DFT results

## AuGe15Te8Se8 (P1)
r²SCAN results
rigidity modulus: 17 GPa
elastic modulus: 41 GPa

## Li3 Nb4 O12 V1 (P1, no. 1)
r²SCAN results
bulk modulus B: 135 GPa

## Ba4Nb3O10 (I4/mmm)
the RPA on the rivals' mixture (on r2SCAN's orbitals) results
RPA energy relative to competing phases: -1 meV atom⁻¹

## ZnInGaS4 (I-4), (100) surface
r²SCAN results
surface energy γ: 0.59 J/m²

## Mg1 Rh3 (Imm2, no. 44)
r²SCAN results
rigidity modulus: 93 GPa
elastic modulus: 242 GPa

## Co2 Ga3 Ho1 (Cmcm, no. 63)
r²SCAN results
rigidity modulus: 54 GPa
elastic modulus: 139 GPa

## La1 Mg4 Y1(111) surface (F4̄3m, no. 216)
r²SCAN results
remark: on the La side of (111), nearest to Mg
r2SCAN dissociative adsorption energy of H₂ (adjacent fragments): -1.33 eV

## LiIr3 (Imm2)
r²SCAN results
formation energy per atom: -0.20 eV/atom

## N1 Sc3 Zn1 (R3̄c, no. 167)
r²SCAN results
magnetic moment per atom: 0.00 μB/atom

## S5 Sc7 Si1 (Cmcm, no. 63)
HSE06 results
computed bandgap: 0.00 eV

## Ba2 Se4 V1 (P2₁/m, no. 11)
r²SCAN results
remark: the magnetic order is undecided
largest site-resolved magnetic moment: 0.97 Bohr magnetons
Js: 0.05 T

## N2 W1 Zn1 (P6₃mc, no. 186)
HSE06+D3 results
computed bandgap: 0.68 eV

## Cu1 Sb2 Y1(100) surface (P4/nmm, no. 129)
learned potential, on a structure that it relaxed and DFT didn't results
adsorption energy of OH predicted by a machine-learned interatomic potential on its own optimized structure, with no DFT optimization: -1.92 eV

## Co2 La2 Mg1 (Cmmm, no. 65)
PBEsol results
computed bandgap: 0.00 eV

## O12 Sc6 Se1 (R3̄, no. 148)
r²SCAN results
volume per atom: 10.9 Å³/atom

## Fe7 Ge3 (C2/m, no. 12)
r²SCAN results
density ρ: 8.06 g cm⁻³
signed distance to the hull of all other phases (positive above): 61 meV atom⁻¹
atomisation energy per atom: 4.44 eV/atom
density of states at the Fermi level: 0.51 per eV per atom